We ran vdW-DF3-opt2 on YTaGe [P4/nmm] and found that its density of states within about 0.2 eV of the Fermi level is 0.987 states/eV per atom.
We ran vdW-DF-cx on LuScIn [P4/nmm] (remark: doubtful: it includes the strain energy of another functional's geometry) and found that its formation energy is -0.30 eV/atom.